Compound & System & Method & Remark & Result \\
\hline
Si(100)-(2×1), with one Br on each dimer atom & etch step (*Si)SiBr3 + *Si-Br → *Si-*Si + SiBr4(g), where the two that stay were already bonded before the step (SiBr4 leaving, with a neighbour's Br; once the site has reacted with 2 HBr), 1.18 nm² cell & HSE06-D3(BJ)//r2SCAN+rVV10 & r2SCAN+rVV10 missed its lab check on barriers; includes the strain of a crowded layer & reaction barrier 0.89 eV; backward barrier from the adsorbed product state 0.65 eV; highest overall barrier between any state and a later state, with the desorption step counted 1.07 eV \\
amorphous SiO2 with 4.1 OH per nm², carrying the product of O-H* + Ru(dmpd)2 → O-Ru(dmpd)* + Hdmpd & reaction Ru(dmpd)* + H2 → RuH* + Hdmpd, cell footprint 1.45 nm² & HSE06-D3(BJ)//r2SCAN+rVV10 & not checked against measurements; a spin crossing wasn't calculated; one patch of a glass that a learned potential made; the precursor's own reaction is doubtful; the slab has a lower form & activation barrier from the adsorbed state 0.39 eV; transition-state energy relative to the separated reactants -0.18 eV \\
amorphous Al2O3 surface with an OH density of 7.2 nm⁻² & reaction O-H* + GaCl3 → O-GaCl2* + HCl, cell footprint 1.11 nm² & optB88-vdW//r2SCAN+rVV10 & r2SCAN+rVV10 missed its lab check on barriers; includes a surface proton's move; one patch of a glass that a learned potential made; other bonds change too; the saddle covers only part of the step; the slab has a lower form & activation barrier from the adsorbed state 1.24 eV \\
fluorinated wurtzite ZnO(10-10), with 11.9 F per nm² & ligand transfer F* + TiCl4 → Cl* + TiFCl3, which hands Cl to a top Zn atom (originally bonded to 4 F and 1 O; already with 1 Cl in place of as many F), 1.34 nm² cell & r2SCAN+rVV10 & this method missed its lab check on barriers; no saddle was found; the barrier from the intact adsorbed state is unknown; the surface is metastable, as it has a lower form & activation barrier relative to the initial state 0.00 eV; highest overall barrier between any state and a later state, with the desorption step counted 0.92 eV \\
hydroxylated ZrO2(-111) in the monoclinic phase, with 4.5 bridging OH/nm² & reaction MoCp2H2 → MoH(C5H5)2* + H* (MoCp2H2 = bis(cyclopentadienyl)dihydridomolybdenum), cell footprint 1.33 nm² & r2SCAN+rVV10 & this method missed its lab check on barriers; includes a rearrangement of the surface & activation barrier from the adsorbed state 2.39 eV \\
β-Si3N4(0001) (NH2: 6.0 nm⁻², NH: 6.0 nm⁻²) & etch step (*N)SiF3 + H2(g) → *NH + SiHF3(g) (H2 breaking the last Si-N back bond; once the site has reacted with 2 HF; the site also has a dative bond), computational cell spanning 1.50 nm² in the surface plane & HSE06-D3(BJ)//r2SCAN+rVV10 with a ωB97M-V cluster correction & r2SCAN+rVV10 missed its lab check on barriers; the reference surface relaxed to a lower form & activation energy from the adsorbed state 2.05 eV; transition-state energy relative to the separated reactants 1.97 eV; backward barrier from the surface-bound products 1.81 eV \\
(2×1) phase of H-covered Si(001) & reaction GaCl3(g) + H* → GaCl2* + HCl(g) (exchange with a surface group; the two bonds swap partners) at a surface Ge atom next to Si, cell cross-section 2.36 nm² parallel to the surface & ωB97M-V//r2SCAN+rVV10 with a CCSD(T) cluster correction & not checked against measurements & activation energy from the adsorbed state 1.29 eV; transition-state energy relative to the separated reactants 0.61 eV; backward barrier from the adsorbed products 0.96 eV; energetic span δE, max(Ej − Ei) with state j after state i, desorption included 1.29 eV \\
NH2/NH3-terminated AlN(0001), with NH2 on 3/4 and NH3 on 1/4 of the topmost Al atoms & reaction N-H* + HfCp2Cl2 → N-Hf(C5H5)2Cl* + HCl (HfCp2Cl2 = dichlorobis(cyclopentadienyl)hafnium), cell footprint 1.00 nm² & r2SCAN+rVV10 & this method missed its lab check on barriers; a higher saddle may lie on the way; the polar slab has an unscreened field & activation barrier from the adsorbed state 1.89 eV; transition-state energy relative to the separated reactants 1.14 eV \\
W(110) with 8.0 F per nm² on its terrace & etch step *WF5 + *F → WF6(g) (the W is an adatom, and takes F from the terrace), 1.13 nm² cell & rev-vdW-DF2//r2SCAN+rVV10 & not checked against measurements; a higher saddle may lie on the way & reaction barrier 1.54 eV; backward barrier from the adsorbed product state 0.08 eV; highest overall barrier between any state and a later state, with the desorption step counted 2.55 eV \\
clean GaN(10-10) & reaction Ge (adatom) + Ga (top layer) → Ge (top layer) + Ga (adatom) (an adatom's exchange into the top layer), 1.32 nm² cell & RPBE//r2SCAN+rVV10 & not checked against measurements & energy barrier 1.12 eV; backward reaction barrier 1.74 eV \\
clean Ru(0001) & reaction SiMe2(nBu)(NMe2) → SiMe2(nBu)* + NMe2* (SiMe2(nBu)(NMe2) = butyl(dimethylamino)dimethylsilane), cell footprint 1.01 nm² & RPBE//r2SCAN+rVV10 & r2SCAN+rVV10 missed its lab check on barriers; a lower path may exist; crowded by its periodic images & activation barrier from the adsorbed state 1.38 eV; transition-state energy relative to the separated reactants 2.36 eV \\
amorphous Si4O5N2 & reaction Si-N + H2O → Si-OH + H-N of one molecule with one Si-N bond, mean over 3 typical bonds & rev-vdW-DF2 on r2SCAN+rVV10 geometries & barely checked against measurements; a learned potential made the glass; probably about 0.2 eV too low, to judge by coupled cluster on molecules; at some sites the attacked bond doesn't fully break; at some sites a higher saddle may lie on the way; at some sites it includes the molecule's move from another atom, where it may react more easily & activation barrier ΔE‡ referenced to the molecule's most stable precursor state at the bond 1.87 eV \\
clean InP(001)-2×4 with mixed dimers & reaction H2S(g) → SH* + H* (dissociative adsorption; SH goes to the In atom and H to the P atom) at the two atoms of one dimer (bare In and bare P), 2.77 nm² cell & RPBE//r2SCAN+rVV10 & r2SCAN+rVV10 missed its lab check on barriers & activation energy from the adsorbed state 0.21 eV; transition-state energy relative to the separated reactants 0.15 eV; backward reaction barrier 0.92 eV \\
OH-terminated amorphous InGaZnO4 (6.9 OH nm⁻²) & reaction O-H* + AlMe2(OiPr) → O-AlMe(OiPr)* + CH4 (first ligand exchange), calculated in a cell of 1.16 square nanometers & HSE06-D3(BJ)//r2SCAN+rVV10 & r2SCAN+rVV10 missed its lab check on barriers; one patch of a glass that a learned potential made; the saddle covers only part of the step & activation energy from the adsorbed state 0.91 eV; transition-state energy relative to the separated reactants -1.99 eV; backward activation energy from the adsorbed product complex 1.81 eV \\
amorphous HfO2 surface with an OH density of 6.7 nm⁻² & reaction SiH3Me → SiH2Me* + H* (SiH3Me = methylsilane), cell footprint 1.19 nm² & ωB97M-V//r2SCAN+rVV10 & r2SCAN+rVV10 missed its lab check on barriers; one patch of a glass that a learned potential made & activation barrier from the adsorbed state 0.87 eV; transition-state energy relative to the separated reactants 0.21 eV \\
clean (001) surface of C54-type TiSi2 & reaction aniline → NHPh* + H* (by N-H scission, with further changes of bonds), cell footprint 1.57 nm² & optB88-vdW//r2SCAN+rVV10 & r2SCAN+rVV10 missed its lab check on barriers; includes a rearrangement of the surface; other bonds change too; the slab has a lower form & activation barrier from the adsorbed state 1.01 eV \\
clean (10-10) face of InN & reaction Mg (adatom) + In (top layer) → Mg (top layer) + In (adatom) (an adatom's exchange into the top layer), cell cross-section 1.61 nm² parallel to the surface & rev-vdW-DF2//r2SCAN+rVV10 & not checked against measurements & energy barrier 0.83 eV; reverse activation energy from an intermediate 1.71 eV \\
amorphous-phase Zr2Al2O7 & reaction Al-O + H2O → Al-OH + H-O of one molecule with one Al-O bond, for cleavage of one typical Al–O bond of length 1.82 Å, Al center bound to 5 O, departing O bound to 1 Al and 2 Zr, angles at O of 108° and 136° to the bond & r2SCAN on r2SCAN+rVV10 geometries & barely checked against measurements; a learned potential made the glass; other bonds change too; probably about 0.2 eV too low, to judge by coupled cluster on molecules; the search is unsure in glasses with a metal; includes the molecule's move from another atom, where it may react more easily; next to no barrier is left with zero-point energy; the attacked bond doesn't fully break; a higher saddle may lie on the way & activation barrier ΔE‡ referenced to the molecule's most stable precursor state at the bond 0.10 eV \\
amorphous Si36N22C28H54 (SiCN:H, [H] = 39 at.%) & reaction Si-H + NH3 → Si-NH2 + H2 of one molecule with one Si-H bond, one representative 1.49 Å bond, attacked Si coordinated by 2 H and 2 C, leaving H by 1 Si & r2SCAN+rVV10 & barely checked against measurements; the glass is a bond-switching model; probably about 0.2 eV too low, to judge by coupled cluster on molecules & activation barrier ΔE‡ referenced to the molecule's most stable precursor state at the bond 1.99 eV \\
Ge(100)-(2×1) with one OH and one H per dimer, all OH on the same side of the dimer row & reaction O-H* + WF6 → O-WF5* + HF (first ligand exchange), cell cross-section 1.28 nm² parallel to the surface & RPBE//r2SCAN+rVV10 & r2SCAN+rVV10 missed its lab check on barriers & activation energy from the adsorbed state 0.66 eV; transition-state energy relative to the separated reactants 1.06 eV; backward barrier from the adsorbed products 1.35 eV; energetic span δE, max(Ej − Ei) with state j after state i, desorption included 1.06 eV \\
amorphous WO3 slab with a surface OH density of 4.1 per nm², modeling the native oxide on tungsten & reaction O-H* + RuO4 → O-RuO3(OH)*, cell footprint 1.46 nm² & r2SCAN+rVV10 & this method missed its lab check on barriers; a lower path may exist; one patch of a glass that a learned potential made & activation barrier from the adsorbed state 1.28 eV; transition-state energy relative to the separated reactants 0.59 eV \\
clean Mo(110) & reaction WCl4* → WCl3* + Cl* (further dissociation; following WCl5 → WCl4* + Cl*; the grafted W is bonded to four Mo of the surface), cell cross-section 1.12 nm² parallel to the surface & r2SCAN+rVV10 & not checked against measurements & energy barrier 0.17 eV \\
clean TiN(100) surface & reaction Ru(EtCp)2 → C14H17Ru* + H* (by C-H scission, on the surface's metal atoms; Ru(EtCp)2 = bis(ethylcyclopentadienyl)ruthenium) at a full inhibitor layer of N,N-dimethylaniline (bound by PhNMe2 → C8H10N* + ½ H2; 2.2 per nm²), cell footprint 1.78 nm² & rev-vdW-DF2//r2SCAN+rVV10 & not checked against measurements; a higher saddle may lie on the way; its electronic state is in doubt & activation barrier from the adsorbed state 3.29 eV \\
Ge0.875Sn0.125(001)-(2×1) with H background coverage around the reaction site, fully strained to Ge (−1.9%) & reaction Ge2H6(g) → GeH3* + GeH3* (dissociative adsorption) at the two atoms of one dimer (bare Ge and bare Ge), cell cross-section 2.56 nm² parallel to the surface & RPBE//r2SCAN+rVV10 & r2SCAN+rVV10 missed its lab check on barriers; one random arrangement of the alloy & activation energy from the adsorbed state 0.74 eV; transition-state energy relative to the separated reactants 1.01 eV; backward reaction barrier 2.05 eV; overall reaction barrier, maximum energy rise from any state to a subsequent state 1.01 eV \\
amorphous MoO3 surface bearing 4.1 OH groups per square nanometer, a model of the native oxide on Mo metal & reaction C3H9OSi* + H2 → C3H10OSi + H* at a full inhibitor layer of (dimethylamino)trimethylsilane (bound by SiMe3(NMe2) + H* → SiC3H9* + C2H7N; 2.7 per nm²), cell footprint 1.46 nm² & rev-vdW-DF2//r2SCAN+rVV10 & r2SCAN+rVV10 missed its lab check on layers' densities and losses; a higher saddle may lie on the way; one patch of a glass that a learned potential made & activation barrier from the adsorbed state 1.24 eV; transition-state energy relative to the separated reactants 1.26 eV \\
H-terminated Si0.25Ge0.75(001)-(2×1) apart from the reaction site & reaction Ge2H6(g) → GeH3* + GeH3* (dissociative adsorption) at the two atoms of one dimer (bare Si and bare Si), cell cross-section 2.51 nm² parallel to the surface & RPBE//r2SCAN+rVV10 & r2SCAN+rVV10 missed its lab check on barriers; a lower path may exist; one random arrangement of the alloy & activation energy from the adsorbed state 0.48 eV; transition-state energy relative to the separated reactants 0.69 eV; overall reaction barrier, maximum energy rise from any state to a subsequent state 0.69 eV \\
otherwise H-covered Si(001)-2×1, with one C atom just under the site & reaction Si2H6(g) → SiH3* + SiH3* (dissociative adsorption) at the two atoms of one dimer (bare Si and bare Si), 2.36 nm² cell & r2SCAN+rVV10 & this method missed its lab check on barriers; a lower path may exist & activation energy from the adsorbed state 0.52 eV; transition-state energy relative to the separated reactants 0.04 eV; backward reaction barrier 2.72 eV; overall reaction barrier, maximum energy rise from any state to a subsequent state 0.52 eV \\
otherwise H-terminated GaN(0001) & reaction NH2* + H* → NH3(g) (recombinative desorption) at two neighbouring top atoms (Al-NH2 and Ga-H), 0.75 ML H coverage, 1.05 nm² surface cell & r2SCAN+rVV10 & this method missed its lab check on barriers & energy barrier 1.39 eV; backward barrier from the adsorbed products 0.42 eV; energetic span δE, max(Ej − Ei) with state j after state i, desorption included 3.17 eV \\
amorphous Ta2O5 with 4.7 OH per nm² & reaction C4H12NOSi* + H2 → C4H13NOSi + H* at a full inhibitor layer of bis(dimethylamino)dimethylsilane (bound by SiMe2(NMe2)2 + H* → SiC4H12N* + C2H7N; 3.1 per nm²), 1.27 nm² cell & ωB97M-V//r2SCAN+rVV10 & r2SCAN+rVV10 missed its lab check on layers' densities and losses; an unconfirmed saddle; one patch of a glass that a learned potential made; the slab has a lower form & activation barrier from the adsorbed state 1.73 eV; transition-state energy relative to the separated reactants 1.68 eV \\